Computed values

We ran r2SCAN+D3(BJ)+SOC on the point defect Ag_Cd (site 2 of 5) in ordered Cd0.625Zn0.375S in P3m1, no. 156 (on 1 of 15 sublattice sites) and found that its substitution energy is 2.16 eV.
We ran DFT-r2SCAN on the point defect v_La^0 (next to 3 S and 3 Te) in Ge1 La8 S3 Te4 in R-3m, no. 166 (32-atom supercell) and found that its average outward relaxation of the first-neighbor shell around the defect is 0.064 Å and its maximum host-atom displacement is 0.156 Å.
We ran SevenNet-l3i5+D3(BJ) (machine-learned potential) on the point defect Re_Li in ferroelectric LiTaO3 in R3c, no. 161 (on 1 of 8 sublattice sites) and found that its substitution energy is 6.46 eV.
We ran DSH on Cs1 Rb1 Te1 in P4/nmm, no. 129 and found that its theoretical band gap is 3.67 eV.
We ran DFT-HSE06 on Au2 Ti1 (101) in I4/mmm, no. 139 (slab thickness = 15.8 Å) (remark: doubtful: it includes the strain energy of another functional's geometry) and found that its specific surface energy is 1.88 J/m^2.
When the (110) surface of ScTe in P4/nmm (14.1 Å film) is calculated with r2SCAN+SOC, the work function is 3.46 eV.
We ran DFT-HSE06 on Ba1 Ni1 O2 in Cmcm, no. 63 and found that its theoretical widest gap in the density of states around E_F is 2.827 eV and its theoretical E_LUMO − E_HOMO is 2.827 eV.
When Fr2Ag4Cu2Te3S in Cm is calculated with DFT-HSE06 (remark: doubtful: it relaxed to a cell whose proportions differ from the given one's by over 8%), the volume is 38.6 Å³ per atom.
When the (110) surface of K2PdF4 in C2/m (10.0 Å film) is calculated with DFT-PBEsol, the theoretical smallest valence-to-conduction band gap at the same k-point is 2.037 eV.
We ran DFT-PBEsol on Fe2 Si2 Th1 in I4/mmm, no. 139 and found that its volume is 15.2 Å³ per atom.
We ran r2SCAN+rVV10 on the point defect Cu_Ag in Ag1 Au5 in P4/mmm, no. 123 (on 1 of 4 sublattice sites) and found that its DOS near E_F (about ±0.4 eV) is 0.279 states/eV per atom.
When the point defect Bi_Zn in defect chalcopyrite ZnGa2Se4 (on 1 of 5 sublattice sites) is calculated with DFT-PBEsol, the substitution energy is 2.70 eV.